Within r2SCAN, Bi₃O₆Sc [R3̄] is found to have a mass that the first step gives off as O2 of 9.4 %.
Within r2SCAN, BiO₄Zr [P1̄] is found to have a mass that the first step gives off as O2 of 1.3 %.